Calculated properties

Ag9Al5Zn in R3 by BEEF-vdW => density of states within about 0.4 eV of the Fermi level 0.299 states/eV per atom
Ru2CoNiAl4 in P4mm by TM => volume 12 Å³ per atom